Simulation summary

B_ad on free-standing ML 2H-WS$_{2}$
functional: r²SCAN+rVV10
remark: the same atoms are lower as another defect; not checked against measurements
E$_{f}$^0 referenced to α-boron: 4.22 eV

Co-for-Mo substitution in a freestanding 2H-phase MoS$_{2}$ monolayer
functional: DFT-HSE06
remark: a hybrid suits the metal reservoir poorly; a lower bound, as the guest's own compounds aren't counted; not checked against measurements
zero-charge defect formation energy, molybdenum-rich growth conditions, bulk hcp Co as reference phase: 4.47 eV
zero-charge defect formation energy, sulfur-rich growth conditions, bulk hcp Co as reference phase: 1.55 eV

S interstitial within a freestanding 1T-PtS$_{2}$ monolayer
functional: r²SCAN+rVV10
remark: depends on the cell's size; the same atoms are lower as another defect; not checked against measurements
E$_{f}$^0 referenced to α-sulfur: 3.65 eV
E$_{f}$ (q = 0, Pt-rich): 4.20 eV
E$_{f}$ (q = 0, S-rich): 3.65 eV

substitutional N on the B site (N_B) in freestanding monolayer h-BN
functional: r²SCAN+rVV10
remark: not checked against measurements
E$_{f}$(q=0), references N$_{2}$ gas and α-B: 6.72 eV
E$_{f}$ (q = 0, B-rich): 9.41 eV
E$_{f}$ (q = 0, N-rich): 4.04 eV

substitutional Mn–Se vacancy complex, with Mn at the W site, in freestanding monolayer 2H-WSe$_{2}$
functional: rev-vdW-DF2
remark: its spin or shape changed in this method; a lower bound, as the guest's own compounds aren't counted; not checked against measurements
neutral defect formation energy under W-rich conditions, with μ_Mn referenced to α-Mn: 2.55 eV
neutral defect formation energy under Se-rich conditions, with μ_Mn referenced to α-Mn: 1.81 eV

Pt on Te's site in free-standing monolayer 2H-MoTe2
functional: DFT-HSE06
remark: a hybrid suits the metal reservoir poorly; a lower bound, as the guest's own compounds aren't counted; not checked against measurements
neutral defect formation energy (Mo-rich, Pt from fcc Pt): 1.70 eV
neutral defect formation energy (Te-rich, Pt from fcc Pt): 2.20 eV

B-for-Se substitution in a freestanding 2H-phase MoSe$_{2}$ monolayer
functional: rev-vdW-DF2
remark: not checked against measurements
formation energy when neutral (from α-B and solid Se): 3.32 eV

vanadium on Hf's site beside a vacancy of S in free-standing monolayer 1T-HfS2
functional: rev-vdW-DF2
remark: not checked against measurements
formation energy when neutral (from bcc V, hcp Hf and α-S): 4.87 eV